First-principles data

We ran GGA-PBEsol on a slab model of the (100) surface of BaAuSn (about 10 Å thick (on the ordered crystal's own axes), with Pb for the outermost Sn) and found that its work function φ is 3.19 eV.
We ran r2SCAN+SOC on a (110) slab of Ba2SrCa in F-43m, no. 216 (16.6 Å film) and found that its work function φ is 2.57 eV.